First-principles data

| formula | symmetry | case | method | work function [eV] |
|---|---|---|---|---|
| monoclinic Cu3HgS8 | C2/m, monoclinic | (22-1)-oriented surface | r2SCAN+rVV10 | 5.19 |
| Mn4Co | R-3m | (10-14) surface | DFT (r2SCAN) | 3.75 |